Calculated properties

Within optB88-vdW//rev-vdW-DF2, the reaction CHC(O)CHO* + O* → CHC(O)CO* + OH* on Cu(111) (remark: not checked against measurements) is found to have an energy change of the surface reaction, each species adsorbed on its own of 0.07 eV. Ti(CH3NCH2)* dissociation to Ti* + CH3NCH2* over N/Ti-terminated TiN(100) was studied in r²SCAN+rVV10//rev-vdW-DF2 (remark: this method puts whole depositions too far uphill), where its energy change of the surface reaction, each species adsorbed on its own equals 1.90 eV. Within RPBE//r²SCAN+rVV10, the reaction HfCp(NMe2)3 → Hf(C5H5)(NMe2)2* + NMe2* (HfCp(NMe2)3 = (cyclopentadienyl)tris(dimethylamido)hafnium) on W(110), with half a layer of O in threefold hollows (2×1) (1.13 nm² cell) (remark: not checked against measurements) is found to have a ΔE, separated reactants → adsorbed products of 1.64 eV. the reaction H2O* → OH* + H* on Mo(110) was studied in optB88-vdW//rev-vdW-DF2 (remark: not checked against measurements), where its energy change of the surface reaction, each species adsorbed on its own equals -1.45 eV. Within HSE06-D3(BJ)//r²SCAN+rVV10, the reaction Mo(CO)3(cht·H)* + H2 → MoH(CO)3(cht·H)* + H* (with that H on an atom that held the fragment) on amorphous SiO2 with 4.1 OH per nm², carrying the product of O-H* + Mo(cht)(CO)3 → O-Mo(CO)3(cht·H)* (1.45 nm² supercell) (remark: not checked against measurements; a product has no bond to the surface, and might desorb; one patch of a glass that a learned potential made; other bonds change too; the reference surface relaxed to a lower form; the slab has a lower form) is found to have a ΔE, separated reactants → adsorbed products of -0.13 eV. Within r²SCAN+rVV10//rev-vdW-DF2, H–P bond cleavage in adsorbed PH on Ir(111), leaving H* and P* (remark: not checked against measurements) is found to have an energy change of the surface reaction, each species adsorbed on its own of -0.56 eV. splitting of chemisorbed CH2C(C)CH2 into adsorbed CH2C(C)CH and a hydrogen adatom on Si-terminated MoSi2(112) with the tetragonal structure was studied in optB88-vdW//rev-vdW-DF2 (remark: not checked against measurements; the surface itself rearranges), where its energy change of the surface reaction, each species adsorbed on its own equals -0.16 eV. CH2CHCCH2O* → CHCHCCH2O* + H* on Ru(10-15) was studied in RPBE//rev-vdW-DF2 (remark: not checked against measurements), where its energy change of the surface reaction, each species adsorbed on its own equals -0.28 eV. Within rev-vdW-DF2//r²SCAN+rVV10, the reaction C (adatom) + Si (top layer) → C (top layer) + Si (adatom) (an adatom's exchange into the top layer) on bare Si(001)-(2×1) surface, biaxial strain +3.0% (2.51 nm² surface cell) (remark: not checked against measurements; a bare dimer is flat rather than buckled in some state; on this stretched face a flat dimer may be lower) is found to have a ΔrE of -0.23 eV and a ΔE to the best-site product found of -0.28 eV. the reaction Rh(PF3)2* → Rh(PF3)* + PF3* on Si-terminated MnP-type RhSi(011) (axes b < a < c) was studied in optB88-vdW//rev-vdW-DF2 (remark: this method puts whole depositions too far uphill), where its energy change of the surface reaction, each species adsorbed on its own equals 0.56 eV. the reaction CH3C(CH3)N* → CH3C(CH2)N* + H* on Ni/Si-terminated NiSi(111) was studied in r²SCAN+rVV10//rev-vdW-DF2 (remark: not checked against measurements), where its energy change of the surface reaction, each species adsorbed on its own equals -0.60 eV. The reaction Cl* + SiH3Cl → H* + SiH2Cl2 on 2×1-reconstructed Si(100) with both atoms of each dimer terminated by one Cl apiece (1.18 nm² supercell) was studied in HSE06-D3(BJ)//r²SCAN+rVV10 (remark: not checked against measurements), where its ΔE, separated reactants → adsorbed products equals -0.39 eV, its E(separated products) − E(separated reactants) equals -0.04 eV and its ΔE_des (gaseous product) equals 0.35 eV. Within rev-vdW-DF2//r²SCAN+rVV10, the reaction MoCl5 → MoCl4* + Cl* at a full inhibitor layer of methanesulfonic acid (bound by MeSO3H + OH* → CH3SO3* + H2O; 3.6 per nm²) on amorphous Al2O3 surface bearing 7.2 OH groups per nm² (1.11 nm² supercell) (remark: not checked against measurements; a surface atom is drawn up, over an unknown barrier; one patch of a glass that a learned potential made; the slab has a lower form) is found to have a ΔE, separated reactants → adsorbed products of 0.04 eV. Within RPBE//r²SCAN+rVV10, the reaction SnH4(g) + H* → SnH3* + H2(g) (exchange with a surface group; the two bonds swap partners) at a surface Ge atom on H-terminated Ge(110) (1.36 nm² surface cell) (remark: not checked against measurements; other bonds change too; the product isn't quite the equation's) is found to have an E(separated products) − E(separated reactants) of 0.48 eV, a ΔE_rxn from the separated reactants to the adsorbed products, prior to desorption of 0.51 eV and a desorption energy of the volatile product of -0.03 eV. the elementary step *RhCl → *Rh + *Cl on Rh(111) was studied in rev-vdW-DF2 (remark: this method puts whole depositions too far uphill), where its energy change of the surface reaction, each species adsorbed on its own equals -0.02 eV. Within r²SCAN+rVV10, the reaction P-O + H2 → P-H + H-O of one molecule with one P-O bond in P-doped amorphous SiO2 (PSG) with eight Si atoms for every P atom (simulation cell Si32P4O74) (single representative site, bond length 1.57 Å, bond angle 153° at the leaving O, nearest neighbors 4 O for the attacked P and 1 P and 1 Si for the leaving O) (remark: this method missed its lab check on reaction energies; the glass is a bond-switching model) is found to have a ΔrE relative to the infinitely separated molecule and glass, negative if exoergic of 0.38 eV. Within RPBE//rev-vdW-DF2, the reaction SiN(CH3)2* → N(CH3)2* + Si* on Si-terminated IrSi(011) (axes b < a < c) (remark: not checked against measurements) is found to have an energy change of the surface reaction, each species adsorbed on its own of -0.18 eV.